Computed values

With HSE06, we obtain for tausonite (TiSrO3) a cell length a of 3.898 angstrom, a crystallographic density D_x of 5.145 g/cm³, an avg. NN distance r_NN of 2.110 angstrom and an average distance d_avg from Ti to the 6 nearest atoms of 1.949 angstrom. As measured, it has a = 3.9 Å (cubic perovskite, ceramic, 298 K, powder XRD) and a density of 5.1 g/cm³. Calculations on MoLi2NaO3F3 [R3] with PBEsol yield a formation energy per atom of -2.52 eV atom⁻¹. Calculations on a neutral tantalum antisite on the molybdenum site (Ta_Mo) in MoTa7 [Pmmm] (simulation box of 32 atoms) with HSE06 yield a near-Fermi-level density of states (DOS, window half-width ≈ 0.4 eV) of 0.961 states/eV per atom. Calculations on Co substituting for Pt in L12 Pt3Sn [Pm-3m] (1 in 24) with PBEsol (remark: doubtful) yield a net magnetic moment of the simulation cell (spin only) of 1.431 μB. Calculations on the (100) face of Sc2YN3 [P2_1/m] (11.3-Å-thick slab) with mTASK yield an ionization energy of 2.05 eV. Calculations on Sn2HfMg [R-3m] with AM05 (remark: doubtful: it includes the strain energy of another functional's geometry) yield a formation energy per atom of -0.20 eV atom⁻¹. Calculations on Cs4HF3 [Pm-3m] with AM05 yield a calculated width of the largest electronic gap close to E_F of 2.877 eV and a calculated electronic gap between occupied and empty levels of 2.877 eV. With PET-OMat-S (machine-learned potential), we obtain for CuAg3P4Se4 [Pm] a formation energy per atom of -0.07 eV atom⁻¹. Calculations on a neutral phosphorus monovacancy (V_P) (next to 3 Ga and 1 In) in GaInP2 [P3m1] (simulation box of 36 atoms) with PBEsol (remark: doubtful) yield a net magnetic moment of the simulation cell (spin only) of 0.249 μB and a maximum local spin moment of 0.013 μB. Calculations on a neutral lanthanum monovacancy (V_La) (site 2 of 2) in ZnLaSi [P6_3/mmc] (36-atom simulation cell, with respect to the elemental phases) with r²SCAN yield a ΔE_f of 4.22 eV. Calculations on Hg substituting for Ga (site 3 of 3) in InGa5Sb6 [P-4m2] (1 in 10) with HSE06 (remark: doubtful: it includes the strain energy of another functional's geometry) yield an energy of substitution of 1.07 eV. Calculations on a neutral cadmium antisite on the germanium site (Cd_Ge) in Cd2SrGe2 [I4/mmm] (simulation box of 25 atoms) with r2SCAN+SOC yield a near-Fermi-level density of states (DOS, window half-width ≈ 0.4 eV) of 0.272 states/eV per atom. With HSE06, we obtain for Cu2ZnSiO4 [C2/m] a cell length a of 11.35 angstrom, a cell length b of 2.829 angstrom, a length of lattice vector c of 5.247 angstrom, a crystallographic density D_x of 5.666 g/cm³, an avg. NN distance r_NN of 1.838 angstrom and a β (conventional cell) of 97.97 deg. With HISS+SOC, we obtain for the (11-20) face of Zn4HgSTe4 [R3m] (6.4-Å-thick slab) a CBM depth below vacuum of 3.39 eV. With HSE06, we obtain for Ga4BiTi7N4 [Cm] (near pair) a near-Fermi-level density of states (DOS, window half-width ≈ 0.4 eV) of 0.333 states/eV per atom. Calculations on an atomically thin sheet of In2TeSe [P-3m1] (2L) with HSEsol yield a calculated direct band gap of 1.528 eV. Calculations on BiRb6AsS8 [P-43m] with HSE06 (remark: doubtful) yield a harmonic mean of the directional hole effective masses of 2.924 m_0. With DD-r2SCANH, we obtain for Sr5As3H [P6_3/mcm] a calculated width of the largest electronic gap close to E_F of 1.510 eV and a calculated electronic gap between occupied and empty levels of 1.510 eV. Calculations on a substitutional tin impurity at the silicon site (Sn_Si) (site 5 of 7) in Si11C [Pmm2] (1 in every 44 substituted) with mBEEF (remark: doubtful: it includes the strain energy of another functional's geometry) yield an energy of substitution of 1.01 eV. With PBEsol, we obtain for Y2LaMg9 [C2/m] a near-Fermi-level density of states (DOS, window half-width ≈ 0.4 eV) of 0.903 states/eV per atom. Calculations on RhTa [P4/mmm] with HSE06 yield a calculated bandgap energy of 0.00 eV. Experimentally, RhTa (phase not stated) has a band gap of 0 eV (a metal, no gap). With r2SCAN+rVV10, we obtain for a substitutional palladium impurity at the nickel site (Pd_Ni) (6-fold site) in AuNi2Se3 [P-3m1] (1 in every 12 substituted) a near-Fermi-level density of states (DOS, window half-width ≈ 0.4 eV) of 0.324 states/eV per atom. With MS-B86bl, we obtain for a substitutional lead impurity at the indium site (Pb_In) in Al2InAs3 [Cc] (1 in every 8 substituted) (remark: doubtful: it includes the strain energy of another functional's geometry) an energy of substitution of 1.31 eV. Calculations on a substitutional indium impurity at the aluminum site (In_Al) in AlGa3P4 [C222_1] (1 in every 8 substituted) with vdW-DF-C09 (remark: doubtful: it includes the strain energy of another functional's geometry) yield an energy of substitution of 0.99 eV.